First-principles data

* the aqueous cleavage of the Y-O bond of Y(OH)F(H2O)-OY(OH)2(H2O) (a cluster model of Y2O3) by HF with H3O⁺, 3 further explicit waters, etchant at 1 mol/L, its parts already together, a path on which the metal first binds the new group: r2SCAN-D4/SMD//B3LYP-D4 (remark: this method missed its lab check; rough, as its top isn't a saddle; the metal has fewer neighbors than in many solids, so may react far more easily than its film; the metal may hold too few waters; ωB97M-V's barriers on metals are below measured ones; forms with a further bridge, which can be much lower, were left out) Gibbs free energy of activation ΔG‡ at 25 °C for the greatest climb from the reactants or any previously reached minimum 43.5 kJ mol⁻¹, base-10 logarithm of the per-bond Eyring rate in s⁻¹ at 25 °C and a pre-associated etchant concentration of 1 mol L⁻¹ 5.2
* the aqueous cleavage of the Si-H bond of Si(BH3⁻)(SiH3)(OH)-H (a cluster model of silicon with boron) by F⁻, 3 further explicit waters, etchant at 1 mol/L, an alternative to the lowest path found, associative path: DLPNO-CCSD(T)/CBS//B3LYP-D4 plus ωB97M-V/SMD solvation (remark: this method missed its lab check; continuum solvation is poor at so high a charge) Gibbs free energy of activation ΔG‡ at 25 °C for the greatest climb from the reactants or any previously reached minimum 117.2 kJ mol⁻¹
* the aqueous cleavage of the Si-N bond of Si(NHSiH3)2(OH)-NHSiH3 (a cluster model of silicon nitride) by water (helped by NH4⁺), 3 further explicit waters, etchant at 1 mol/L, an alternative to the lowest path found, associative path: ωB97M-V/C-PCM//B3LYP-D4 (remark: this method missed its lab check; ωB97M-V's Si-N barriers are far below those from measured etch rates) Gibbs free energy of activation ΔG‡ at 25 °C for the greatest climb from the reactants or any previously reached minimum 97.0 kJ mol⁻¹
* aqueous cleavage of the Si-Si bond of SiH-Si at a corner of a ten-atom cage cut from silicon and capped with H, as on a (111) face (a cluster model of silicon) by F⁻, 3 extra explicit H2O, [etchant] = 1 M, associative pathway: ωB97M-V/C-PCM//B3LYP-D4 (remark: this method missed its lab check) Gibbs free energy of activation ΔG‡ at 25 °C for the greatest climb from the reactants or any previously reached minimum 99.4 kJ mol⁻¹, log10 of the pseudo-first-order Eyring rate constant per bond in s⁻¹ at 25 °C and 1 mol/L etchant -4.6
* aqueous cleavage of the Si-Si bond of Si(AsH2)(SiH3)(OH)-SiH3 (a cluster model of silicon with arsenic) by HF, 3 extra explicit H2O, [etchant] = 1 M, associative pathway: ωB97M-V/C-PCM//B3LYP-D4 (remark: this method missed its lab check) Gibbs free energy of activation ΔG‡ at 25 °C for the greatest climb from the reactants or any previously reached minimum 107.6 kJ mol⁻¹, log10 of the pseudo-first-order Eyring rate constant per bond in s⁻¹ at 25 °C and 1 mol/L etchant -6.1
* aqueous-phase Si–Br bond breaking by F⁻ attack on a SiH(SiH3)2–Br cluster representing silicon after halogen etching, 3 extra explicit H2O, [etchant] = 1 M, associative pathway: LC-ωPBE-D3(BJ)/SMD//B3LYP-D4 (remark: this method missed its lab check; rough, as its top isn't a saddle) Gibbs free energy of activation ΔG‡ at 25 °C for the greatest climb from the reactants or any previously reached minimum 34.9 kJ mol⁻¹, log10 of the pseudo-first-order Eyring rate constant per bond in s⁻¹ at 25 °C and 1 mol/L etchant 6.7
* the aqueous cleavage of the B-O bond of B(OH)2-OB(OH)2 (a cluster model of B2O3) by water, 3 further explicit waters, in pure water, an alternative to the lowest path found, associative path: PBE0-D3(BJ)/SMD//B3LYP-D4 (remark: this method missed its lab check) Gibbs free energy of activation ΔG‡ at 25 °C for the greatest climb from the reactants or any previously reached minimum 43.6 kJ mol⁻¹
* Si–N bond cleavage in Si(CH3)3-NHSiH3 (a cluster model of SiCN) by HF together with H3O⁺ in aqueous solution, 1 M pre-complexed etchant, +3 explicit H2O, direct reaction, no adduct formed: r2SCAN-D4/SMD//B3LYP-D4 (remark: this method missed its lab check; ωB97M-V's Si-N barriers are far below those from measured etch rates) Gibbs free energy of activation ΔG‡ at 25 °C for the greatest climb from the reactants or any previously reached minimum 28.2 kJ mol⁻¹, base-10 logarithm of the per-bond Eyring rate in s⁻¹ at 25 °C and a pre-associated etchant concentration of 1 mol L⁻¹ 7.9
* aqueous oxidation of the Ge-Ge bond of GeH(GeH3)(SiH3)-GeH3 (a cluster model of SiGe) by peracetic acid, 3 extra explicit waters, c(etchant) = 1 mol/L, oxidation in one step: ωB97M-V/SMD//B3LYP-D4 (remark: this method missed its lab check; B3LYP-D4 and ωB97M-V disagree, so the saddle may be misplaced; probably too high, as this functional overestimates saddles with a long O-O bond; ωB97M-V's barriers for Ge and SiGe are far above those from measured etch rates) Gibbs free energy of activation ΔG‡ at 25 °C for the greatest climb from the reactants or any previously reached minimum 154.0 kJ mol⁻¹, log10 of the pseudo-first-order Eyring rate constant per bond in s⁻¹ at 25 °C and 1 mol/L etchant -14.2, common logarithm of the per-bond second-order rate constant k2 in L mol⁻¹ s⁻¹ (Eyring theory, 25 °C, infinite dilution) -14.2
* the aqueous oxidation of the Ge-Si bond of GeH(SiH3)F-SiH3 (a cluster model of SiGe) by HO2⁻, 3 further explicit waters, etchant at 1 mol/L, an alternative to the lowest path found, multistep oxidation: PBE0-D3(BJ)/SMD//B3LYP-D4 (remark: this method missed its lab check; ωB97M-V's barriers for Ge and SiGe are far above those from measured etch rates) Gibbs free energy of activation ΔG‡ at 25 °C for the greatest climb from the reactants or any previously reached minimum 30.9 kJ mol⁻¹
* GeH2(OH)-GeH3 + F⁻ reaction in water (Ge-Ge cleavage, Ge cluster model), 3 additional H2O treated explicitly, etchant at 1 mol dm⁻³, associative route as a second alternative to the lowest found: r2SCAN-D4/SMD//B3LYP-D4 (remark: this method missed its lab check; rough, as a constrained structure stands in for a saddle; ωB97M-V's barriers for Ge and SiGe are far above those from measured etch rates) Gibbs free energy of activation ΔG‡ at 25 °C for the greatest climb from the reactants or any previously reached minimum 119.1 kJ mol⁻¹
* breaking of the Ge-O bond of GeH3-OH with HF as the aqueous etchant, 3 extra explicit H2O, [etchant] = 1 M, associative pathway: DLPNO-CCSD(T)/CBS//B3LYP-D4 plus ωB97M-V/SMD solvation (remark: this method missed its lab check) Gibbs free energy of activation ΔG‡ at 25 °C for the greatest climb from the reactants or any previously reached minimum 83.9 kJ mol⁻¹, log10 of the pseudo-first-order Eyring rate constant per bond in s⁻¹ at 25 °C and 1 mol/L etchant -1.9
* Ge-O bond breaking by acid hydrolysis (H3O⁺, aqueous) in the GeCl(OH)2-OGeH3 cluster model of GeO2, 3 extra explicit H2O, [etchant] = 1 M, associative pathway: ωB97M-V/SMD//B3LYP-D4 (remark: this method missed its lab check) Gibbs free energy of activation ΔG‡ at 25 °C for the greatest climb from the reactants or any previously reached minimum 52.4 kJ mol⁻¹, log10 of the pseudo-first-order Eyring rate constant per bond in s⁻¹ at 25 °C and 1 mol/L etchant 3.6, common logarithm of the per-bond second-order rate constant k2 in L mol⁻¹ s⁻¹ (Eyring theory, 25 °C, infinite dilution) 3.6
* aqueous cleavage of the Ge-Ge bond of Ge(GeH3)(OH)2-GeH3 (a cluster model of germanium) by water (helped by ethylenediamine), 3 extra explicit H2O, [etchant] = 1 M, associative pathway: ωB97M-V/C-PCM//B3LYP-D4 (remark: this method missed its lab check; ωB97M-V's barriers for Ge and SiGe are far above those from measured etch rates) Gibbs free energy of activation ΔG‡ at 25 °C for the greatest climb from the reactants or any previously reached minimum 83.2 kJ mol⁻¹, log10 of the pseudo-first-order Eyring rate constant per bond in s⁻¹ at 25 °C and 1 mol/L etchant -1.8
* H3PO4 attack on a GeF3-OGe(OH)3 cluster representing GeO2 with Ge–O bond rupture in aqueous medium, 3 extra explicit H2O, [etchant] = 1 M, associative pathway: ωB97M-V/C-PCM//B3LYP-D4 (remark: this method missed its lab check) Gibbs free energy of activation ΔG‡ at 25 °C for the greatest climb from the reactants or any previously reached minimum 60.8 kJ mol⁻¹, log10 of the pseudo-first-order Eyring rate constant per bond in s⁻¹ at 25 °C and 1 mol/L etchant 2.1
* aqueous cleavage of the Si-O bond of Si(OPO(OH)2)(OSiH3)2-OSiH3 (a cluster model of SiO2) by acid hydrolysis with H3O⁺, 3 extra explicit H2O, [etchant] = 1 M, associative pathway: LC-ωPBE-D3(BJ)/SMD//B3LYP-D4 (remark: this method missed its lab check; probably too high, as the hydronium must stay beside the bond) Gibbs free energy of activation ΔG‡ at 25 °C for the greatest climb from the reactants or any previously reached minimum 67.3 kJ mol⁻¹, log10 of the pseudo-first-order Eyring rate constant per bond in s⁻¹ at 25 °C and 1 mol/L etchant 1.0
* aqueous Si-N bond scission in Si(NH2)2(OH)-NHSiH3 (a cluster representing silicon nitride) by HF in the presence of H3O⁺, 1 M pre-complexed etchant, +3 explicit H2O, associative route, alternative to the lowest route found: PBE0-D3(BJ)/SMD//B3LYP-D4 (remark: this method missed its lab check; ωB97M-V's Si-N barriers are far below those from measured etch rates) Gibbs free energy of activation ΔG‡ at 25 °C for the greatest climb from the reactants or any previously reached minimum 43.2 kJ mol⁻¹
* aqueous cleavage of the Zn-O bond of Zn(OH)(H2O)2-OZn(OH)(H2O)2 (a cluster model of an oxide of In, Ga, Zn or Sn, such as IGZO or ITO) by Cl⁻, alternative path (not the lowest found) with the incoming ligand adding to the metal first, 3 extra explicit waters, 1 M etchant: ωB97M-V/C-PCM//B3LYP-D4 (remark: this method missed its lab check; rough, as a constrained structure stands in for a saddle; the metal has fewer neighbors than in many solids, so may react far more easily than its film; the metal may hold too few waters; ωB97M-V's barriers on metals are below measured ones; forms with a further bridge, which can be much lower, were left out) Gibbs free energy of activation ΔG‡ at 25 °C for the greatest climb from the reactants or any previously reached minimum 50.6 kJ mol⁻¹
* splitting of Si(OH)3-OH at its Si-O bond by H2PO4⁻ dissolved in water, 1 M etchant, 3 more waters treated explicitly, associative channel, distinct from the lowest-lying path found: PBE0-D3(BJ)/SMD//B3LYP-D4 (remark: this method missed its lab check) Gibbs free energy of activation ΔG‡ at 25 °C for the greatest climb from the reactants or any previously reached minimum 54.2 kJ mol⁻¹
* aqueous oxidation of the Si-Si bond of Si(SiH3)(OH)2-SiH3 (a cluster model of silicon) by peracetic acid with HF, 3 further explicit waters, etchant at 1 mol/L, its parts already together, an alternative to the lowest path found, multistep oxidation: ωB97M-V/SMD//B3LYP-D4 (remark: this method missed its lab check) Gibbs free energy of activation ΔG‡ at 25 °C for the greatest climb from the reactants or any previously reached minimum 79.7 kJ mol⁻¹
* the aqueous cleavage of the Si-O bond of Si(OSiH3)2(CH3)-OSiH3 (a cluster model of a low-k organosilicate) by HF with HCl, 3 further explicit waters, etchant at 1 mol/L, its parts already together, an alternative to the lowest path found, associative path: ωB97M-V/C-PCM//B3LYP-D4 (remark: this method missed its lab check) Gibbs free energy of activation ΔG‡ at 25 °C for the greatest climb from the reactants or any previously reached minimum 91.4 kJ mol⁻¹
* H3O⁺-mediated Si–C bond hydrolysis in Si(OH)3–CH3 (low-k SiCOH cluster model) in aqueous solution, explicit solvation by 3 extra waters, 1 molar etchant, dissociative channel: PBE0-D3(BJ)/SMD//B3LYP-D4 (remark: this method missed its lab check; probably too high, as the hydronium must stay beside the bond) Gibbs free energy of activation ΔG‡ at 25 °C for the greatest climb from the reactants or any previously reached minimum 168.1 kJ mol⁻¹, log10 of the pseudo-first-order Eyring rate constant per bond in s⁻¹ at 25 °C and 1 mol/L etchant -16.7
* attack of aqueous H2SO4 that severs the Zn–O bond of Zn(OH)(H2O)2–OZn(OH)(H2O)2 (a molecular model of indium, gallium, zinc or tin oxides such as IGZO or ITO), explicit solvation by 3 extra waters, 1 molar etchant in preassociated form, bond from metal to entering group formed first: ωB97M-V/C-PCM//B3LYP-D4 (remark: this method missed its lab check; the metal has fewer neighbors than in many solids, so may react far more easily than its film; the metal may hold too few waters; ωB97M-V's barriers on metals are below measured ones; forms with a further bridge, which can be much lower, were left out) Gibbs free energy of activation ΔG‡ at 25 °C for the greatest climb from the reactants or any previously reached minimum 36.1 kJ mol⁻¹, base-10 logarithm of the per-bond Eyring rate in s⁻¹ at 25 °C and a pre-associated etchant concentration of 1 mol L⁻¹ 6.5
* aqueous cleavage of the Si-H bond of Si(OSiH3)3-H (a cluster model of silicon's native oxide) by F⁻, 3 extra explicit H2O, [etchant] = 1 M, associative pathway: DLPNO-CCSD(T)/CBS//B3LYP-D4 plus ωB97M-V/SMD solvation (remark: this method missed its lab check) Gibbs free energy of activation ΔG‡ at 25 °C for the greatest climb from the reactants or any previously reached minimum 91.6 kJ mol⁻¹, log10 of the pseudo-first-order Eyring rate constant per bond in s⁻¹ at 25 °C and 1 mol/L etchant -3.3
* Si–Ge oxidation reaction between HO2⁻ and the Si(GeH3)F2–GeH3 molecular cluster model of SiGe in aqueous solution, 3 extra explicit H2O, [etchant] = 1 M, multistep oxidation, not the lowest path found: r2SCAN-D4/SMD//B3LYP-D4 (remark: this method missed its lab check; rough, as a constrained structure stands in for a saddle; ωB97M-V's barriers for Ge and SiGe are far above those from measured etch rates) Gibbs free energy of activation ΔG‡ at 25 °C for the greatest climb from the reactants or any previously reached minimum 43.2 kJ mol⁻¹
* HF-promoted aqueous hydrolysis of Si(OH)3-Cl at the Si-Cl bond, 1 M etchant, 3 more waters treated explicitly, associative channel, distinct from the lowest-lying path found: ωB97M-V/SMD//B3LYP-D4 (remark: this method missed its lab check) Gibbs free energy of activation ΔG‡ at 25 °C for the greatest climb from the reactants or any previously reached minimum 51.5 kJ mol⁻¹
* Si–O bond cleavage in Si(OH)3-OZr(OH)3 (zirconium silicate cluster model) by OH⁻ in aqueous solution, 3 extra explicit H2O, [etchant] = 1 M, associative pathway: LC-ωPBE-D3(BJ)/SMD//B3LYP-D4 (remark: this method missed its lab check; the metal has fewer neighbors than in many solids, so may react far more easily than its film; the metal may hold too few waters; forms with a further bridge, which can be much lower, were left out) Gibbs free energy of activation ΔG‡ at 25 °C for the greatest climb from the reactants or any previously reached minimum 77.2 kJ mol⁻¹, log10 of the pseudo-first-order Eyring rate constant per bond in s⁻¹ at 25 °C and 1 mol/L etchant -0.7
* cleavage of the Si-N bond in Si(NH2)2F-NHSiH3 (a Si3N4 model cluster) by aqueous F⁻, 2 extra explicit H2O, [etchant] = 1 M, associative pathway: LC-ωPBE-D3(BJ)/SMD//B3LYP-D4 (remark: this method missed its lab check; ωB97M-V's Si-N barriers are far below those from measured etch rates) Δ‡G at 25 °C (greatest increase from the reactants or any preceding local minimum, counting those off the path) 77.4 kJ mol⁻¹, log10 of the pseudo-first-order Eyring rate constant per bond in s⁻¹ at 25 °C and 1 mol/L etchant -0.8
* Si–O bond cleavage by HF in the low-k organosilicate cluster model Si(CH3)2(OH)-OH in aqueous solution, with 3 extra explicit water molecules and 1 M etchant, via a direct route with no adduct, other than the lowest route identified: r2SCAN-D4/SMD//B3LYP-D4 (remark: this method missed its lab check) Gibbs free energy of activation ΔG‡ at 25 °C for the greatest climb from the reactants or any previously reached minimum 90.7 kJ mol⁻¹
* aqueous cleavage of the Si-O bond of Si(OH)3-OCH3 (a cluster model of deposited SiO2) by HF, 3 extra explicit H2O, [etchant] = 1 M, associative pathway: ωB97M-V/SMD//B3LYP-D4 (remark: this method missed its lab check) Gibbs free energy of activation ΔG‡ at 25 °C for the greatest climb from the reactants or any previously reached minimum 63.5 kJ mol⁻¹, log10 of the pseudo-first-order Eyring rate constant per bond in s⁻¹ at 25 °C and 1 mol/L etchant 1.7, common logarithm of the per-bond second-order rate constant k2 in L mol⁻¹ s⁻¹ (Eyring theory, 25 °C, infinite dilution) 1.7
* acidic hydrolysis of SiH3-F with H3O⁺ in aqueous solution (Si–F bond scission), 3 extra explicit H2O, [etchant] = 1 M, associative pathway: PBE0-D3(BJ)/SMD//B3LYP-D4 (remark: this method missed its lab check; probably too high, as the hydronium must stay beside the bond) Gibbs free energy of activation ΔG‡ at 25 °C for the greatest climb from the reactants or any previously reached minimum 70.1 kJ mol⁻¹, log10 of the pseudo-first-order Eyring rate constant per bond in s⁻¹ at 25 °C and 1 mol/L etchant 0.5
* solution-phase Ge–H scission by HF (germanium model cluster GeH(GeH3)2–H, water as solvent), 1 M etchant, +6 explicit H2O, direct reaction, no adduct formed: r2SCAN-D4/SMD//B3LYP-D4 (remark: this method missed its lab check; ωB97M-V's barriers for Ge and SiGe are far above those from measured etch rates) Gibbs free energy of activation ΔG‡ at 25 °C for the greatest climb from the reactants or any previously reached minimum 122.9 kJ mol⁻¹, log10 of the pseudo-first-order Eyring rate constant per bond in s⁻¹ at 25 °C and 1 mol/L etchant -8.7